FePd4Ti in Cmmm, neutral palladium-on-iron antisite (PdFe), supercell of 36 atoms | GGA-PBEsol | density of states within about 0.4 eV of the Fermi level 0.745 states/eV per atom | spin polarisation near the Fermi level -38.71 % | net spin moment of the cell 12.92 μB | largest spin moment on one atom 2.688 μB
LuNaO2 in R-3m | r2SCAN+rVV10 | calculated smallest direct gap 4.445 eV
Cu2S3Zr in C2/m, (001) surface plane, 12.8 Å slab | r²SCAN | electron affinity 4.15 eV
FeHfP in Pnma, arsenic substituting for phosphorus (AsP), 1 of 8 replaced | optB86b-vdW | density of states within about 0.4 eV of the Fermi level 0.686 states/eV per atom
As2In3Sb in P63mc, tin substituting for arsenic (SnAs) (site 1 of 2), 1 of 12 replaced | r²SCAN | substitution energy 1.27 eV
CoFe2Ni5Pt in Cm | MACE-MPA-0 (machine-learned potential) | transverse speed of sound in a polycrystal 3.042 km/s | elastic Debye temperature 444.3 K
F6SrTe in C2/m, (010) surface plane, 9.5 Å slab | HSE | calculated band gap 4.47 eV
La4Mn2Ni3Pt3Si8 in C2 | r²SCAN | formation energy -0.92 eV per atom
La4RuAu3 in Pmm2 | GGA-PBEsol | transverse speed of sound in a polycrystal 1.437 km/s | elastic Debye temperature 163.7 K
BaPt2P in I41/amd | SG4 | density of states within about 0.4 eV of the Fermi level 0.386 states/eV per atom
InPt3 in P63/mmc | WC | density of states within about 0.2 eV of the Fermi level 0.853 states/eV per atom
ordered PdIn0.5Al0.5 in P4/mmm, (110) surface plane, 17.3 Å slab | HISS | density of states within about 0.2 eV of the Fermi level 0.256 states/eV per atom
MgCu2SiSe4 in Pmn21, C substituting for Se (site 3 of 3), 1 in 16 | r²SCAN | substitution energy 3.74 eV
Ca2Cl2CuO2 in I4/mmm, (100) surface plane, 7.6 Å slab | r²SCAN | work function 5.10 eV
AlCuSe2 in P42/m, (101) surface plane, 8.3 Å slab | PBEsol+D3(BJ) | calculated band gap 2.01 eV [experiment: bulk AlCuSe2 (chalcopyrite, I-42d): band gap 2.71 eV]
Au3Sn2Sr in C2/m, (001) surface plane, 13.2 Å slab | r²SCAN | work function 3.54 eV
BaO4W in P21/m, (001) surface plane, 21.8 Å slab | HSE | ionization potential 6.95 eV
Cl10K4OW2 in Fmmm | GGA-PBEsol (remark: doubtful: it relaxed to a cell whose proportions differ from the given one's by over 8%) | density of states within about 0.4 eV of the Fermi level 0.603 states/eV per atom
Fe5GaP in P4/mmm, neutral iron-on-phosphorus antisite (FeP), supercell of 28 atoms | PBEsol+SOC | density of states within about 0.4 eV of the Fermi level 0.834 states/eV per atom | net spin moment of the cell 44.17 μB | largest spin moment on one atom 2.363 μB | largest orbital moment on one atom, in size 0.060 μB
AlIrO4 in Cmmm, (100) surface plane, 9.3 Å slab | HSE | density of states within about 0.2 eV of the Fermi level 0.259 states/eV per atom
Al7As5Sb2 in Cm, neutral copper at an interstitial site (Cu_i), 28-atom cell, μ_i = μ_i(pure element) | PET-OMat-S (machine-learned potential) | formation energy 1.17 eV
Mg3Pd2PtZn3 in P-62m, cadmium substituting for zinc (CdZn), 1 of 9 replaced | r²SCAN | density of states within about 0.4 eV of the Fermi level 0.328 states/eV per atom
Ag3BaIn4 in P4/mmm, aluminum substituting for indium (AlIn), 6.25% Al-doped | r²SCAN | density of states within about 0.4 eV of the Fermi level 0.427 states/eV per atom
CoPd2 in Immm, (001) surface, 12.1 Å film | GGA-PBEsol | work function 4.73 eV
IrPTe in P213, (001) surface plane, 6.0 Å slab | GGA-PBEsol | electron affinity 4.54 eV
full-Heusler AuBa2Sb, (110) surface plane, 5.7 Å slab | HISS | electron affinity 2.33 eV
MgO4Ti2 in I41/amd, copper substituting for magnesium (CuMg), 1 of 4 replaced | HSE (remark: doubtful: the cells may differ in a second way, such as a distortion that only some of them made, so their differences needn't come from the stated change) | density of states within about 0.4 eV of the Fermi level 0.157 states/eV per atom
NbRuZr3 in R3m | GGA-PBEsol | density of states within about 0.4 eV of the Fermi level 0.936 states/eV per atom | energy of mixing from Zr4Ru and Nb4Ru in the R-3m structure 4.612 meV/atom
As3Sb in Fdd2 | rev-vdW-DF2 | density of states within about 0.4 eV of the Fermi level 0.144 states/eV per atom
BeSe4Zn3 in R3m, (11-20) surface plane, 9.7 Å slab | HSE | surface energy 0.32 J/m²
IrMn3 in Pm-3m, (111) surface plane, 6.2 Å slab | GGA-PBEsol (remark: doubtful: the cells may be in different spin or electronic states, so their differences needn't come from the stated change) | largest spin moment on one atom 1.760 μB
Cu4MnSe3Te in Cm | HSE | net magnetic moment 0.35 μB per atom